Calculated properties

When Rb3NbSeSTe2 [Cm, monoclinic] is calculated with PBEsol, the average high-frequency dielectric constant is 4.636 and the zero-frequency electronic refractive index (directional average) is 2.153.
We ran r²SCAN on a Si-on-Sn substitution (next to 1 Bi and 5 Sb) in Sn5BiSb4 [Fmmm, orthorhombic] (1 in 15) and found that its lattice parameter along the a axis is 6.167 Å, its b is 6.154 Å, its lattice constant c is 30.70 Å and its relative change in mean atomic volume is -0.975 %.
When a neutral Zn-on-Ag antisite (site 2 of 4) in Ag9Zn2Al [P4/mmm, tetragonal] (24-atom cell, from the pure elements) is calculated with LDA (remark: doubtful: it includes the strain energy of another functional's geometry), the formation energy is 0.16 eV.
When Br substituting for Te (site 1 of 3) in Hf5Te8 [C2/m] (1 in 16) is calculated with rev-vdW-DF2, the DOS near EF (about ±0.4 eV) is 0.519 states/eV per atom.
When a Sc-on-Hf substitution (site 2 of 2) in Hf3TaRu4 [P4/mmm, tetragonal] (1 in 12) is calculated with PET-OMat-S (machine-learned potential), the substitution energy is -0.19 eV.
We ran PBEsol on the (10-10) facet of Rh2Ga2Ge [P-3m1, trigonal] (14.3 Å film) and found that its work function φ is 4.59 eV.
When CoCu [P4/nmm] is calculated with MEAM (force field) (remark: without LO-TO splitting), the highest optical phonon frequency at Γ is 250 1/cm.
When CuAgAl2S3Te [P1] is calculated with LDA, the enthalpy of formation is -0.70 eV per atom.